## Al<sub>2</sub>AuCu (0 0 1) surface in P2<sub>1</sub>/m, 18.9 Å slab
DFT (PBEsol) results
specific surface energy: 1.60 J/m2

## ORb (1 0 0) surface in Immm, 6.2 Å slab
SevenNet-l3i5 (machine-learned potential) results
specific surface energy: 0.38 J/m2

## GeSe2O6 in P21/c, (010) surface, 7.0 Å film
DFT-LDA results
remark: doubtful: it includes the strain energy of another functional's geometry
specific surface energy: 0.92 J/m2

## GaIn<sub>2</sub>P<sub>3</sub> (1 0 0) surface in I-4m2, 8.1 Å slab
RPBE results
remark: doubtful: it includes the strain energy of another functional's geometry
specific surface energy: 0.50 J/m2

## NbO<sub>4</sub>Y (0 0 1) surface in P2/c, 10.5 Å slab
DFT (r2SCAN) results
specific surface energy: 1.07 J/m2

## Si3C2Ge in C2, (100) surface, 15.2 Å film
DFT-LDA results
remark: doubtful: it includes the strain energy of another functional's geometry
specific surface energy: 1.26 J/m2

## ordered Ba<sub>0.5</sub>Ca<sub>0.5</sub>Si<sub>2</sub> (1 1 0) surface in C222<sub>1</sub>, 19.5 Å slab
DFT (PBE) results
remark: doubtful: it includes the strain energy of another functional's geometry
specific surface energy: 0.68 J/m2

## Cd<sub>3</sub>S<sub>2</sub>Se (11-20) surface in P-3m1, 5.8 Å slab
PET-OMAD-S (machine-learned potential) results
specific surface energy: 0.75 J/m2

## trigonal Te in P3221, (0001) surface, 11.9 Å film
DFT (PBEsol) results
specific surface energy: 0.33 J/m2

## Li<sub>3</sub>O<sub>4</sub>Sb (1 0 0) surface in I4/mmm, 10.4 Å slab
MACE-MPA-0 (machine-learned potential) results
specific surface energy: 0.50 J/m2

## AlAsGaSb (11-20) surface in P3m1, 8.3 Å slab
LAK results
remark: doubtful: it includes the strain energy of another functional's geometry
specific surface energy: 0.55 J/m2

## NbPSe (0 0 1) surface in Immm, 12.4 Å slab
DFT (r2SCAN) results
specific surface energy: 1.05 J/m2

## rhombohedral ordered CdS0.25Se0.25Te0.5(11-20) in #160, 8.8 Å slab
PET-OMat-S (machine-learned potential) results
specific surface energy: 0.18 J/m2

## AuIn (1 1 0) surface in P4/mmm, 7.8 Å slab
revPBE+D3(BJ) results
remark: doubtful: it includes the strain energy of another functional's geometry
specific surface energy: 0.95 J/m2

## Ga3PAsSb in P3m1, (11-20) surface, 4.1 Å film
BLYP results
remark: doubtful: it includes the strain energy of another functional's geometry
specific surface energy: 0.23 J/m2

## C<sub>3</sub>HfTa<sub>2</sub> (10-10) surface in P-3m1, 8.3 Å slab
DFT (PBE) results
specific surface energy: 3.66 J/m2